Task: estimate the DFT-r2SCAN result for a Zn atom (bonded to 4 O; 3.75 Å from the defect) at interstitial H (charge -1; as H on metal; nearest metals Ga at 1.7 Å, Zn at 1.7 Å, Zn at 3.4 Å, In at 3.6 Å and Zn at 3.6 Å) in amorphous InGaZnO4 of low density (4.75 g/cm³) (remark: such values missed their lab check; a learned potential made the glass; usually not the lowest form at this charge).
Answer: ⁶⁷Zn quadrupole coupling constant (C_Q) -27.2 MHz and η (EFG) 0.66